Computed values

## La2Ir4GaGe3 (lanthanum iridium gallium germanide) [No. 115]
r²SCAN results
mean Bader charge (La): 1.64 e
mean Bader charge (Ir): -1.13 e
mean Bader charge (Ga): 0.48 e
mean Bader charge (Ge): 0.25 e